Computed values

HSE06+D3(BJ) gives the neutral copper interstitial in ZrBr2I2 [P-1] (supercell size: 30 atoms) a calculated width of the largest electronic gap close to E_F of 1.727 eV, a calculated electronic gap between occupied and empty levels of 0.970 eV, a total spin magnetic moment of the cell of 1 μ_B and a maximum local spin moment of 0.286 μ_B.
HSE06 gives ordered Cs0.5K0.5O [C2/c] a calculated width of the largest electronic gap close to E_F of 3.375 eV and a calculated electronic gap between occupied and empty levels of 3.375 eV.
r2SCAN predicts that magnesium incorporated on the beryllium sublattice (site 2 of 2) in Be2SnSiAs4 [I-4] (1 out of 10) has a calculated width of the largest electronic gap close to E_F of 1.054 eV and a calculated electronic gap between occupied and empty levels of 1.054 eV.
r2SCAN gives neutral selenium on the tin site in Ca2SnSe4 [Cmmm] (supercell size: 28 atoms) a calculated width of the largest electronic gap close to E_F of 1.104 eV and a calculated electronic gap between occupied and empty levels of 1.104 eV.